| formula | space group | system | method | remark | result |
|---|---|---|---|---|---|
| gaseous SnH2(NH2)2 | - | name: diamidodihydridotin | r2SCAN-D4//ωB97X-D3(BJ) | not checked against measurements; the ion is at best metastable | adiabatic electron affinity (EA_a) -0.03 eV; VDE of the anion 1.10 eV |
| amorphous In-Ga-O with In:Ga = 1:5 | - | O atom (bonded to 3 Ga; 2.58 Å from the defect) at an O vacancy (charge +2; the missing O was bonded to 3 Ga; nearest metals Ga at 2.0 Å, Ga at 2.1 Å, Ga at 2.5 Å, In at 3.0 Å and Ga at 3.3 Å) | HSE06 on r2SCAN geometries | such values missed their lab check; a learned potential made the glass | ¹⁷O quadrupolar coupling constant C_Q 7.22 MHz |
| beta-Si3N4 | P63/m | Mg on Si's site next to Ti on Si's site, charge -2, C1 symmetry, local vibrational mode: the 2nd highest of 4, mostly of atoms other than the defect's Mg | RPBE at r2SCAN's lattice | may lie within the host's longitudinal optical band | harmonic vibrational wavenumber 1179 1/cm |
| isolated neutral N–Os atom pair | - | lowest state found, E(AB) − E(A) − E(B) | scalar-relativistic Hartree-Fock | not checked against measurements; lacks spin-orbit coupling, which matters here | interaction energy ΔE_int at 0.8 Å 136.6 eV; interaction energy ΔE_int at 0.9 Å 76.32 eV; interaction energy ΔE_int at 1 Å 42.37 eV; interaction energy ΔE_int at 1.1 Å 22.91 eV; interaction energy ΔE_int at 1.2 Å 11.74 eV; interaction energy ΔE_int at 1.3 Å 5.513 eV |
| C_i at the asymmetric Σ27 GB of fcc Rh, (1 -4 1)/(-11 -4 5), θ = 35.4° | - | site ranked 67 of 129 by stability with a machine-learned interatomic potential (1 = most stable), 1.09 solute atoms/nm² | DFT-PBEsol | not checked against measurements | segregation energy relative to the most stable bulk Rh site (negative = bound) -0.06 eV |
| amorphous SiO2 with 4.1 OH per nm² | - | 2,2,6,6-tetramethyl-3,5-heptanedione (enol) adsorbed, 1.45 nm² cell | transition-state theory on r2SCAN+rVV10 | not checked against measurements; one patch of a glass that a learned potential made; the slab has a lower form | kB T² d ln k_des/dT for molecular desorption at 250 °C 1.14 eV; base-10 logarithm of the Arrhenius A factor for non-dissociative desorption in s⁻¹ at 250 °C 18.5; log10 k_des (k_des in s⁻¹) for desorption of the intact molecule at 150 °C 4.9; log10 k_des (k_des in s⁻¹) for desorption of the intact molecule at 250 °C 7.5; log10 k_des (k_des in s⁻¹) for desorption of the intact molecule at 350 °C 9.3; log10 k_des (k_des in s⁻¹) for desorption of the intact molecule at 450 °C 10.5 |
| a 4-atom Ta cluster on bare TaC(100) | - | lowest form found, unreacted with the surface | r2SCAN+rVV10 | this method missed its lab check | −E_form per atom of the adsorbed cluster, relative to isolated adatoms (positive = stable) 1.73 eV; formation energy per atom relative to the bulk metal 1.34 eV; average energy per atom needed to remove all atoms of the cluster from the surface to vacuum as free atoms 6.96 eV; energy required to break up into separate 2- and 2-atom clusters on the surface 3.20 eV |
| Ti-decorated Σ13 [001](510) symmetrical tilt boundary in fcc copper | - | substitutional solute on the Cu site, 1.02 atoms nm⁻² | DFT-PBEsol | the functionals differ on the solute's moment | moment on the Ti solute atom 0.00 μ_B |